Calculated properties

Q: What does PET-MAD-S 1.6 (machine-learned potential) give for Ga6PSb5 in P3m1, no. 156?
A: The E_form is -0.2 eV/atom.

Task: estimate the AM05 result for V3Mo2 in R-3m.
Answer: E_form -0.1 eV/atom

Q: What does optB86b-vdW give for RbAgC2 in P4/mmm, no. 123?
A: The E_form is 0.3 eV/atom.

Q: What does LDA give for K4AuCl3 in Pm-3m, no. 221?
A: The E_form is -1.6 eV/atom.

Q: What does LDA give for CaTlInBr4 in Cm, no. 8?
A: The E_form is -1.6 eV/atom.

Task: estimate the LDA result for ordered Ba1.5Sr0.5GeTe4 in Pm, no. 6 (remark: doubtful: it includes the strain energy of another functional's geometry).
Answer: E_form -1.0 eV/atom

Q: What does r²SCAN give for ScRhCd4 in F-43m?
A: The E_form is -0.1 eV/atom.

Task: estimate the r²SCAN result for Na2LiAgAu2C6 in C2, no. 5.
Answer: E_form 0.2 eV/atom